Computed values

Formula & Symmetry & System & Functional & Remark & Result \\
\hline
BaCoO$_{3}$ & Cmcm, orthorhombic & (100) facet, 5.7 Å film & DFT (r2SCAN) & - & average nearest-neighbor distance 1.971 Å; film thickness measured between the outermost atomic centers 4.643 Å; shortest interatomic distance 1.810 Å \\
HfZr$_{4}$Zn$_{5}$ & P4/mmm, tetragonal & (110) facet, 4.6 Å film & DFT (r2SCAN) & - & average nearest-neighbor distance 2.837 Å; film thickness measured between the outermost atomic centers 2.609 Å; shortest interatomic distance 2.802 Å \\
HfZr2Rh3 & - & (001) film, about 15 Å thick (on the ordered crystal's own axes), with Ni for the outermost Rh & DFT-PBEsol & - & average nearest-neighbor distance 2.660 Å; distance between the outermost atomic planes 12.21 Å; substituent–host NN distance in the slab 2.576 Å \\
CaLaS2 & - & (110) film, about 12 Å thick ({100} on the underlying cubic axes), with Pb for the outermost Ca & DFT-PBEsol & - & average nearest-neighbor distance 2.798 Å; distance between the outermost atomic planes 8.757 Å; substituent–host NN distance in the slab 2.794 Å \\
Co$_{3}$AuSn$_{2}$ & - & (10$\bar{1}$0) surface slab, about 11 Å thick (on the ordered crystal's own axes), with Bi for the outermost Sn & DFT-PBEsol & - & average nearest-neighbor distance 2.543 Å; distance between the outermost atomic planes 10.38 Å; substituent–host NN distance in the slab 2.627 Å \\
CaNiIn2 & - & (001) film, about 8 Å thick, with Al for the outermost In & DFT-PBEsol & - & average nearest-neighbor distance 2.551 Å; distance between the outermost atomic planes 5.965 Å; substituent–host NN distance in the slab 2.415 Å \\
GdSi & Pnma, orthorhombic & (010) facet, 7.7 Å film & DFT-PBEsol & - & average nearest-neighbor distance 2.680 Å; film thickness measured between the outermost atomic centers 5.868 Å; shortest interatomic distance 2.383 Å \\
La$_{3}$AuAl$_{3}$Si$_{2}$ & P$\bar{6}$2m, hexagonal & (10$\bar{1}$0) facet, 6.2 Å film & DFT (r2SCAN) & - & average nearest-neighbor distance 2.801 Å; film thickness measured between the outermost atomic centers 5.313 Å; shortest interatomic distance 2.603 Å \\
OsOF$_{3}$ & Cmcm, orthorhombic & nanosheet, 2 layers & r2SCAN+D3(BJ) & - & average nearest-neighbor distance 1.873 Å; distance between the outermost atomic planes 7.774 Å; mean interlayer spacing ⟨d⟩ 4.050 Å \\
Fe$_{6}$Co & I4/mmm, tetragonal & (101) facet, 8.3 Å film & DFT-PBEsol & - & average nearest-neighbor distance 2.392 Å; film thickness measured between the outermost atomic centers 7.775 Å; shortest interatomic distance 2.362 Å \\
InGeS3 & P-31m & sheet, 4 layers & HSE06+D3 & - & average nearest-neighbor distance 2.307 Å; distance between the outermost atomic planes 23.67 Å; mean interlayer spacing ⟨d⟩ 6.768 Å \\
Li$_{4}$SrBi$_{2}$ & R$\bar{3}$m, rhombohedral & (11$\bar{2}$0) facet, 11.9 Å film & hybrid DFT (HSE06) & - & average nearest-neighbor distance 2.851 Å; film thickness measured between the outermost atomic centers 9.661 Å; shortest interatomic distance 2.658 Å \\
Cd$_{3}$Se$_{2}$Te & Fdd2, orthorhombic & (010) facet, 6.6 Å film & hybrid DFT (HSE06) & - & average nearest-neighbor distance 2.637 Å; film thickness measured between the outermost atomic centers 5.012 Å; shortest interatomic distance 2.589 Å \\
TiS$_{2}$ & P6$_{3}$mc, hexagonal & nanosheet, 1 layer & HSE06+D3 & - & average nearest-neighbor distance 2.409 Å; distance between the outermost atomic planes 2.806 Å; unit cell dimension a 3.393 Å \\
Hf$_{5}$TaC$_{6}$ & - & (010) surface slab, about 15 Å thick ({110} on the underlying cubic axes), with Ge for the outermost C & DFT-PBEsol & - & average nearest-neighbor distance 2.257 Å; distance between the outermost atomic planes 14.98 Å; substituent–host NN distance in the slab 2.564 Å \\
Co$_{3}$CuAl$_{2}$ & P3m1, trigonal & (11$\bar{2}$0) facet, 5.2 Å film & DFT-PBEsol & - & average nearest-neighbor distance 2.363 Å; film thickness measured between the outermost atomic centers 4.284 Å; shortest interatomic distance 2.299 Å \\
perovskite YGaO3 & Pnma & (100) surface, 11.1 Å film & hybrid DFT (HSE06) & - & average nearest-neighbor distance 1.995 Å; film thickness measured between the outermost atomic centers 10.04 Å; shortest interatomic distance 1.877 Å \\
Sc$_{4}$SbBi$_{3}$ & P2/c, monoclinic & (010) facet, 8.3 Å film & DFT (r2SCAN) & - & average nearest-neighbor distance 2.915 Å; film thickness measured between the outermost atomic centers 6.826 Å; shortest interatomic distance 2.823 Å \\
CaZnSn & F$\bar{4}$3m, cubic & (110) facet, 4.7 Å film & DFT (r2SCAN) & - & average nearest-neighbor distance 2.792 Å; film thickness measured between the outermost atomic centers 2.932 Å; shortest interatomic distance 2.746 Å \\
Ti8C3N2 & C2/m & (110) surface, 15.4 Å film & DFT (r2SCAN) & - & average nearest-neighbor distance 2.060 Å; film thickness measured between the outermost atomic centers 13.91 Å; shortest interatomic distance 1.960 Å \\
Ca2CdI6 & C2/m & sheet, 2 layers & HSE06+D3 & - & average nearest-neighbor distance 3.073 Å; distance between the outermost atomic planes 10.78 Å; mean interlayer spacing ⟨d⟩ 7.194 Å \\
Zn$_{2}$Ge$_{3}$O$_{8}$ & C2/m, monoclinic & (100) facet, 4.8 Å film & hybrid DFT (HSE06) & - & average nearest-neighbor distance 1.871 Å; film thickness measured between the outermost atomic centers 3.016 Å; shortest interatomic distance 1.862 Å \\
MnB$_{4}$ & - & (010) surface slab, about 11 Å thick, with Al for the outermost B & DFT-PBEsol & - & average nearest-neighbor distance 1.809 Å; distance between the outermost atomic planes 11.17 Å; substituent–host NN distance in the slab 2.102 Å \\
TaNbNi & Fmmm, orthorhombic & (110) facet, 6.3 Å film & DFT (r2SCAN) & - & average nearest-neighbor distance 2.517 Å; film thickness measured between the outermost atomic centers 5.129 Å; shortest interatomic distance 2.454 Å \\
ZrNiSi & P6$_{3}$mc, hexagonal & (11$\bar{2}$0) facet, 6.0 Å film & DFT-PBEsol & doubtful: the cells may differ in a second way, such as a distortion that only some of them made, so their differences needn't come from the stated change & average nearest-neighbor distance 2.416 Å; shortest interatomic distance 2.275 Å \\
BaMgZnGa$_{2}$ & I$\bar{4}$m2, tetragonal & (100) facet, 4.5 Å film & DFT (r2SCAN) & - & average nearest-neighbor distance 2.718 Å; film thickness measured between the outermost atomic centers 3.669 Å; shortest interatomic distance 2.476 Å \\
Ca$_{2}$Ir$_{2}$InSn$_{3}$ & Cm, monoclinic & (010) facet, 8.7 Å film & DFT (r2SCAN) & - & average nearest-neighbor distance 2.736 Å; film thickness measured between the outermost atomic centers 6.818 Å; shortest interatomic distance 2.630 Å \\
Mg$_{3}$Si$_{2}$ & - & (100) surface slab, about 8 Å thick, with In for the outermost Mg & DFT-PBEsol & - & average nearest-neighbor distance 2.598 Å; distance between the outermost atomic planes 6.995 Å; substituent–host NN distance in the slab 2.761 Å \\
Zr$_{2}$Ti$_{3}$C$_{5}$ & Immm, orthorhombic & (010) facet, 8.9 Å film & DFT (r2SCAN) & - & average nearest-neighbor distance 2.183 Å; film thickness measured between the outermost atomic centers 6.836 Å; shortest interatomic distance 2.069 Å \\
TaCrN & P31m, trigonal & (10$\bar{1}$0) facet, 8.7 Å film & DFT (r2SCAN) & doubtful & average nearest-neighbor distance 1.993 Å; film thickness measured between the outermost atomic centers 7.459 Å; shortest interatomic distance 1.900 Å \\
Pb$_{5}$SSe$_{4}$ & I4/m, tetragonal & (100) facet, 9.6 Å film & DFT (r2SCAN) & - & average nearest-neighbor distance 2.829 Å; film thickness measured between the outermost atomic centers 8.559 Å; shortest interatomic distance 2.795 Å \\
Cu$_{2}$SiS$_{3}$ & Imm2, orthorhombic & (100) facet, 10.9 Å film & hybrid DFT (HSE06) & - & average nearest-neighbor distance 2.160 Å; film thickness measured between the outermost atomic centers 9.799 Å; shortest interatomic distance 2.056 Å \\